Calculated properties

Crystal & Case & Method & Remark & Result \\
\hline
gallium zinc oxide (amorphous, 1 Ga per 5 Zn) & O atom (bonded to 4 Zn; 2.92 Å from the defect) at an O vacancy (charge +2; the missing O was bonded to 1 Ga and 2 Zn; nearest metals Zn at 2.2 Å, Zn at 2.3 Å, Ga at 2.7 Å, Ga at 3.1 Å and Zn at 3.3 Å) & DFT-r2SCAN & such values missed their lab check; a learned potential made the glass; includes a lasting rearrangement of the glass & ¹⁷O NMR quadrupolar coupling parameter C_Q 4.53 MHz; asymmetry parameter of the nuclear quadrupole interaction 0.66 \\
gallium zinc oxide (amorphous, 1 Ga per 1 Zn) & O atom (bonded to 4 Zn; 3.28 Å from the defect) at an O vacancy holding one H (charge +1; as H on metal; the missing O was bonded to 1 Ga and 3 Zn; nearest metals Ga at 1.9 Å, Zn at 2.1 Å, Zn at 2.7 Å, Ga at 2.8 Å and Zn at 3.1 Å) & LAK on r²SCAN geometries & such values missed their lab check; a learned potential made the glass & ¹⁷O NMR quadrupolar coupling parameter C_Q -1.99 MHz \\
indium zinc oxide (amorphous, 1 In per 2 Zn) & O atom (bonded to 1 In and 2 Zn; 3.15 Å from the defect) at interstitial H (charge -1; as a hydroxyl; nearest metals Zn at 2.5 Å, Zn at 2.6 Å, Zn at 2.6 Å, In at 2.7 Å and In at 2.7 Å) & DFT-r2SCAN & such values missed their lab check; a learned potential made the glass; it may ionize in a larger cell; metals trap two of the electrons, and in HSE06 such forms are almost never as stable as charge +1; includes a lasting rearrangement of the glass & ¹⁷O NMR quadrupolar coupling parameter C_Q 4.81 MHz; asymmetry parameter of the nuclear quadrupole interaction 0.10 \\
amorphous In-Ga-Zn oxide (In:Ga:Zn = 1:2:1) & O atom (bonded to 1 Ga and 2 Zn; to 1 In, 1 Ga and 2 Zn without the defect; 3.47 Å from the defect) at interstitial H (charge -1; as a hydroxyl; nearest metals In at 2.5 Å, Zn at 2.6 Å, In at 2.7 Å, In at 2.7 Å and Zn at 2.8 Å) & LAK on r²SCAN geometries & such values missed their lab check; a learned potential made the glass; it may ionize in a larger cell; metals trap two of the electrons, and in HSE06 such forms are almost never as stable as charge +1; includes a lasting rearrangement of the glass & ¹⁷O NMR quadrupolar coupling parameter C_Q -4.54 MHz \\
amorphous phase of In-Ga-Zn-O with 3:2:1 cation stoichiometry & O atom (bonded to 4 In; 3.58 Å from the defect) at interstitial H (charge +1; as a hydroxyl; nearest metals Zn at 2.4 Å, In at 2.5 Å, Zn at 2.5 Å, Ga at 2.6 Å and Zn at 2.7 Å) & LAK on r²SCAN geometries & such values missed their lab check; a learned potential made the glass; the sign means little, as η is near 1 & ¹⁷O NMR quadrupolar coupling parameter C_Q 2.35 MHz \\
amorphous In-Ga oxide (In:Ga = 1:2) & O atom (bonded to 4 Ga at 1.95 to 2.12 Å), defect-free, quenched sample 5 & r²SCAN with semicore states & such values missed their lab check; a learned potential made the glass; the sign means little, as η is near 1 & ¹⁷O NMR quadrupolar coupling parameter C_Q -2.84 MHz \\
indium gallium oxide (amorphous, 1 In per 5 Ga) & O atom (bonded to 1 In and 2 Ga at 1.91 to 2.06 Å), quenched structure 5, no defects & LAK on r²SCAN geometries & such values missed their lab check; a learned potential made the glass & ¹⁷O NMR quadrupolar coupling parameter C_Q 4.58 MHz \\
amorphous phase of In-Ga-Zn-O with 1:3:2 cation stoichiometry & O atom (bonded to 1 In and 2 Zn; 3.91 Å from the defect) at an O vacancy with one H 3.6 Å away (charge -1; as H on metal; the missing O was bonded to 1 Ga and 3 Zn; the metals nearest to the vacant site are Zn at 1.2 Å, Ga at 1.6 Å, Zn at 2.4 Å, Ga at 3.0 Å and Ga at 3.5 Å) & HSE06 on r²SCAN geometries & such values missed their lab check; a learned potential made the glass; metals trap two of the electrons, and in HSE06 such forms are almost never as stable as charge +1 & ¹⁷O NMR quadrupolar coupling parameter C_Q 5.20 MHz \\